PET-OMat-S (machine-learned potential) run on B1 zirconium nitride, (001) surface plane, film thickness 11.5 Å finished: E_surf = 1.21 J/m2
r²SCAN+SOC run on ZnSiBi2 (R3m) (remark: doubtful: it includes the strain energy of another functional's geometry) finished: E_f = 0.28 eV atom⁻¹
PBEsol run on monoclinic Ag2PdSn (P2_1/m, monoclinic), (010) surface plane, film thickness 7.0 Å (remark: doubtful) finished: electronic density of states near the Fermi level (within about 0.2 eV) = 0.489 states/eV per atom
SevenNet-0 (machine-learned potential) run on rhombohedral Mn3Co3Si2 (R-3m, rhombohedral) finished: Hill shear modulus = 46.02 GPa, modulus of elasticity (Hill average) = 125.1 GPa, elastic modulus C11 = 305.2 GPa, elastic modulus C12 = 137.6 GPa, elastic modulus C13 = 75.36 GPa, elastic modulus C33 = 197.7 GPa
rVV10 run on monoclinic SnPt3S4Se4 (P2/m, monoclinic), Cl replacing S (site 2 of 2), x_Cl = 12.5% (remark: doubtful) finished: total spin magnetic moment of the cell = 0.128 Bohr magnetons, largest local magnetic moment (spin contribution) = 0.050 Bohr magnetons
PBEsol run on W2GeSi3 (Amm2), (010) surface, 4.6 Å film finished: E_surf = 2.29 J/m2
PBEsol run on trigonal Hf3SnSe8 (P-3m1, trigonal) finished: electronic density of states near the Fermi level (within about 0.4 eV) = 0.184 states/eV per atom
PET-MAD-S 1.6 (machine-learned potential) run on rhombohedral AgAl (R-3m, rhombohedral), (11-20) surface plane, film thickness 5.9 Å finished: E_surf = 1.03 J/m2
PBEsol run on Al2TeSe, sheet finished: cell parameter a = 3.897 Å, thickness d from the bottommost to the topmost atom = 5.026 Å
revPBE run on C40 tantalum disilicide (P6_422, hexagonal), (0001) surface plane, film thickness 6.6 Å (remark: doubtful: it includes the strain energy of another functional's geometry) finished: E_surf = 2.18 J/m2
HSE06@PBE run on trigonal WSeTe (P-3m1, trigonal), ultrathin sheet, 1 monolayer finished: computed smallest direct gap = 2.097 eV
PBE run on monoclinic Ga2Al2N2AsP (P2, monoclinic) (remark: doubtful) finished: electronic density of states near the Fermi level (within about 0.4 eV) = 0.091 states/eV per atom
HSE06 run on monoclinic copper diphosphide (P2_1/c, monoclinic), (001) surface plane, film thickness 13.7 Å (remark: doubtful: the step to a band edge, which was taken from another method's bands, may not hold here) finished: conduction band minimum below the vacuum level = 5.13 eV
PBEsol run on ScAg, (110)-oriented slab, roughly 10 Å in thickness, outermost Sc sites occupied by La finished: E_vac − E_F = 2.61 eV
PBEsol run on CrB-type YGe, (001) surface plane, film thickness 11.9 Å finished: computed band gap = 0.00 eV; vs experimental value: bulk YGe (Cmcm): band gap = 0 eV (metallic, no gap)
PBE run on hexagonal GST124 (R-3m, rhombohedral), (10-11) surface plane, film thickness 3.7 Å (remark: doubtful) finished: electronic density of states near the Fermi level (within about 0.2 eV) = 0.522 states/eV per atom
PBE run on tetragonal NiCu2 (I4/mmm, tetragonal), (001) surface plane, film thickness 5.3 Å finished: E_vac − E_F = 4.65 eV
r2SCAN run on AlGaO3 (R3c), (11-20) surface, 9.7 Å film finished: IP = 7.35 eV
LDA run on orthorhombic magnesium germanium nitride, neutral Ge self-interstitial, 32 atoms per supercell, pure elements as reference (remark: doubtful: it includes the strain energy of another functional's geometry) finished: formation energy = 6.92 eV
HSE06 run on rhombohedral PbSb2Te4 (R-3m, rhombohedral), ultrathin sheet, 2 ML finished: conduction band minimum below the vacuum level = 4.30 eV
r²SCAN+rVV10 run on monoclinic HgPSe3 (C2/c, monoclinic), ultrathin sheet, 2 ML finished: computed smallest direct gap = 1.593 eV
r²SCAN+D3(BJ) run on monoclinic HfTiS4 (C2/c, monoclinic), ultrathin sheet, 2 ML finished: average nearest-neighbor distance = 2.449 Å, thickness d from the bottommost to the topmost atom = 8.688 Å, average interlayer distance d = 5.809 Å
rigid-ion Morse (force field) run on orthorhombic SnSiO4 (Cmmm, orthorhombic) finished: bulk modulus K = 259 GPa
PBE run on TaNbN2 (Imm2), (100) surface, 4.4 Å film finished: average nearest-neighbor distance = 2.110 Å, slab thickness between the outermost nuclei = 2.821 Å, minimum distance between any two atoms = 2.049 Å